First-principles data

We ran DFT (r2SCAN) on scheelite-type SrMoO4 [I41/a] (+1.5% biaxial strain in the (001) plane) and found that its (001) out-of-plane strain is -1.238 %.
When RuCuTi2 [Fm-3m] is calculated with optB88-vdW, the DOS within ~0.2 eV of EF is 0.828 states/eV per atom and the average vF is 3.031 10⁵ m/s.
We ran r2SCAN+SOC on Ba2PbF6 [Immm] (+0.8% equibiaxial strain in (010)) and found that its volume per atom is 19.1 Å^3/atom.
We ran vdW-DF-cx on Sn2BiSbTe5 [R3m] and found that its volume per atom is 32.8 Å^3/atom.
We ran DFT (r2SCAN) on NaSnAs [R3m] and found that its volume per atom is 27.5 Å^3/atom.
We ran SevenNet-0 (machine-learned potential) on InB3N4 [P-43m] (remark: without LO-TO splitting) and found that its top zone-centre optical mode is 1073 cm⁻¹.
We ran DFT (r2SCAN) on RbLaPbF6 [P3] (remark: without LO-TO splitting) and found that its top zone-centre optical mode is 395 cm⁻¹.
When Sn3Se4 [C2/m] is calculated with r2SCAN+rVV10, the calculated band gap is 0.00 eV.
When Co2N [Pnnm] is calculated with HISS (remark: doubtful: it relaxed to a cell whose proportions differ from the given one's by over 8%), the DOS within ~0.2 eV of EF is 0.380 states/eV per atom.
When Mg2ZnO3 [Immm] (under 4 GPa) is calculated with mBJ, the calculated direct band gap is 5.635 eV.
We ran DFT-PBEsol on Ba4SrAu2S2O6 [C2/m] (remark: doubtful: the cell and its end members may not have kept one structure) and found that its Ba4SrAu2O8–Ba4SrAu2S8 mixing energy (I4/mmm endmembers as reference) is 71.77 meV per atom.
When GaAl6BN8 [F-43m] (under 1.5 GPa) is calculated with DFT-PBEsol, the lowest zone-center optical phonon frequency (negative if imaginary) is 181.4 cm⁻¹, the mean κ_lat (T = 300 K) is 47.48 W m⁻¹ K⁻¹ and the Tr(κL)/3 at 300 K with zero isotopic mass variance is 48.82 W m⁻¹ K⁻¹.